DFT results

We ran r2SCAN meta-GGA on AlIn$_2$S$_4$ (#82) and found that its atomic volume is 25.8 Å3/atom.
When Si$_2$CGe (#8) ((001) in-plane biaxial strain of +1.5%) is calculated with PBEsol+D3(BJ), the near-Fermi-level density of states (DOS, window half-width ≈ 0.4 eV) is 0.103 states/eV per atom.
When Co$_7$Nb$_2$ (#12) is calculated with DFT (PBEsol), the ΔH$_f$ is -0.14 eV/atom.
We ran r2SCAN meta-GGA on Pd$_2$SrSi$_2$ (#129) and found that its K$_0$ is 102 GPa.